We ran r2SCAN on the (100) surface of SmNi₂Sb₂ (P4/nmm, #129) and found that its molecular CH₄ adsorption energy (DFT, r2SCAN) is -0.24 eV.

We ran r2SCAN on the (112̄1) surface of ScCuGe (P6̄2m, #189) and found that its molecular CH₄ adsorption energy (DFT, r2SCAN) is -0.34 eV.

We ran r2SCAN on the (101̄2) surface of AcCuPb (P6₃/mmc, #194) and found that its molecular CH₄ adsorption energy (DFT, r2SCAN) is -0.20 eV.

We ran r2SCAN on the (110) surface of LaIrP (P2₁3, #198) and found that its molecular CH₄ adsorption energy (DFT, r2SCAN) is -0.20 eV and its r2SCAN dissociative adsorption energy of CH₄ (adjacent fragments) is -0.82 eV.

When the (201) surface of La2Rh2In (P4/mbm) is calculated with r2SCAN, the molecular CH₄ adsorption energy (DFT, r2SCAN) is -0.16 eV.

When the (111) surface of RhCu₆Au (Fm3̄m, #225) is calculated with r2SCAN, the molecular CH₄ adsorption energy (DFT, r2SCAN) is -0.13 eV and the r2SCAN dissociative adsorption energy of CH₄ (adjacent fragments) is 0.11 eV.

When the (100) surface of Ni₂RhZn₂ (Cmmm, #65) is calculated with r2SCAN, the molecular CH₄ adsorption energy (DFT, r2SCAN) is -0.08 eV.

When the (112̄1) surface of Dy₃Ni₂IrZn₃ (P6̄2m, #189) is calculated with r2SCAN, the molecular CH₄ adsorption energy (DFT, r2SCAN) is -0.23 eV.